Formula & Space group & Case & Theory & Remark & Result \\
\hline
W3Mo5N8 & C2/m & - & r²SCAN & - & heat of formation -0.41 eV atom⁻¹ \\
GePb$_7$C$_7$Sn & P3m1 & - & GGA-PBEsol & - & volumetric mass density 9.188 g/cm³; mean NN distance 2.306 Å; mean distance between the Pb site and its first-shell neighbors 2.285 Å \\
SrPb3 & Pm-3m & -3% biaxial strain in the (001) plane, other dimensions held & GGA-PBEsol & doubtful & N(E) within ~0.2 eV of E$_F$ 0.372 states/eV per atom; Fermi-surface average of v$_F$ 4.889 10⁵ m/s; strain energy 17.05 meV per atom \\
Ni$_4$SnAs$_{10}$ & R3m & - & GGA-PBE & - & heat of formation 0.02 eV atom⁻¹ \\